| Formula | Symmetry | Functional | Result | expt. |
|---|---|---|---|---|
| B₂Mo₂Ta₅W₂ | Cmmm, orthorhombic | r2SCAN | ρ 15.29 g/cm3; signed distance to the hull of all other phases (positive above) 30 meV per atom; cohesive energy Ec 7.62 eV per atom; DOS at EF 0.44 per eV per atom | - |
| tantalum monosulfide | R-3m, rhombohedral | r2SCAN | ρ 8.95 g/cm3; cohesive energy Ec 6.34 eV per atom; DOS at EF 0.248 per eV per atom | TaS (phase not stated): density 9.2 g/cm³ |
| K2Na6PdGa | P4/nmm | r2SCAN | ρ 1.67 g/cm3; signed distance to the hull of all other phases (positive above) 22 meV per atom; cohesive energy Ec 1.63 eV per atom; DOS at EF 0.46 per eV per atom | - |
| Ta2PtC | P63/mmc | r2SCAN | ρ 16.68 g/cm3; signed distance to the hull of all other phases (positive above) 80 meV per atom; cohesive energy Ec 7.97 eV per atom; DOS at EF 0.67 per eV per atom | - |